According to r2SCAN ΔSCF, a Zn atom (neighbours O at 1.99, 2.00 and 2.01 Å; H at 1.61 Å; nearest metal Zn at 3.05 Å; 1.61 Å from the defect) at interstitial H (charge -1; as H on metal; nearest metals Zn at 1.6 Å, Zn at 1.8 Å, Zn at 2.5 Å, In at 2.9 Å and Zn at 3.3 Å) in indium zinc oxide (amorphous, 1 In per 2 Zn) (remark: not checked against measurements; a learned potential made the glass; usually not the lowest form at this charge; without the cell's charged background, about 0.2 eV higher per unit of positive charge) has a core-level Zn 2p binding-energy shift (relative to its element's mean in the defect-free film) of 0.00 eV.
At the LAK ΔSCF on r2SCAN geometries level, a Zn atom (neighbours O at 1.92 and 1.94 Å; H at 1.53 Å; nearest metal Zn at 2.87 Å; 1.53 Å from the defect) at an O vacancy with one H 3.0 Å away (charge -1; as H on metal; the missing O was bonded to 2 In and 1 Zn; the metals nearest to the vacant site are In at 1.4 Å, In at 2.4 Å, Zn at 2.6 Å, Ga at 3.1 Å and In at 3.7 Å) in amorphous InGaZnO4 of low density (4.75 g/cm³) (remark: not checked against measurements; a learned potential made the glass; metals trap two of the electrons, and in HSE06 such forms are almost never as stable as charge +1; without the cell's charged background, about 0.2 eV higher per unit of positive charge) shows a core-level Zn 2p binding-energy shift (relative to its element's mean in the defect-free film) of -0.80 eV.
According to r2SCAN ΔSCF, a Zn atom (neighbours O at 1.92 and 2.05 Å; H at 1.77 Å; nearest metal Zn at 2.35 Å; 1.53 Å from the defect) at an O vacancy with one H 2.6 Å away (charge -1; as H on metal; the missing O was bonded to 1 Ga and 2 Zn; the metals nearest to the vacant site are Zn at 1.4 Å, Zn at 1.5 Å, Zn at 1.8 Å, Ga at 2.5 Å and Zn at 2.9 Å) in gallium zinc oxide (amorphous, 1 Ga per 5 Zn) (remark: not checked against measurements; a learned potential made the glass; it may ionize in a larger cell; metals trap two of the electrons, and in HSE06 such forms are almost never as stable as charge +1; without the cell's charged background, about 0.2 eV higher per unit of positive charge) has a core-level Zn 2p binding-energy shift (relative to its element's mean in the defect-free film) of 0.41 eV.
At the HSE06 ΔSCF on r2SCAN geometries level, a Zn atom (with a share of the trapped electrons; neighbours O at 1.98 and 2.07 Å; H at 1.69 Å; nearest metal Ga at 2.58 Å; 1.67 Å from the defect) at an O vacancy with one H 2.9 Å away (charge -1; as H on metal; the missing O was bonded to 1 Ga and 3 Zn; the metals nearest to the vacant site are Zn at 1.7 Å, Ga at 1.7 Å, Zn at 1.7 Å, Zn at 2.6 Å and Zn at 2.9 Å) in amorphous InGaZnO_x (In/Ga/Zn molar ratio 1/3/6) (remark: not checked against measurements; a learned potential made the glass; metals trap two of the electrons, and in HSE06 such forms are almost never as stable as charge +1; without the cell's charged background, about 0.2 eV higher per unit of positive charge) shows a core-level Zn 2p binding-energy shift (relative to its element's mean in the defect-free film) of 0.17 eV.